First-principles data

formula & case & theory & remark & result \\
\hline
an N dangling bond (backed by two Si) with added H near the interface of SiO2 on Si3N4 (model 2) & 1.2 Å into the amorphous Si3N4 from interface 2 & DFT-r2SCAN & one site in one model; one charge is only metastable; a lower structure may be missing; the same calculation in HSE06 missed its lab check & E_t − E_v (+2/0), a-Si3N4 -1.26 eV; E_t − E_v (+1/0), a-Si3N4 -2.22 eV \\
an N vacancy near the interface of amorphous Al2O3 on amorphous Si3N4 & 0.2 Å into the amorphous Si3N4 from interface 2, at a site bonded to 2 Al + 2 Si & DFT-HSE06 & one site in one model; the defect moves or rebonds away from this site; includes a wider rearrangement of the stack; not converged with the cell's size; this method missed its lab check & E_t − E_v (+3/0), a-Si3N4 1.86 eV; trap depth below the conduction band of amorphous Si3N4, +3/0 transition 2.58 eV; E_t − E_v (+3/0), a-Al2O3 4.01 eV; trap depth below the conduction band of amorphous Al2O3, +3/0 transition 1.43 eV \\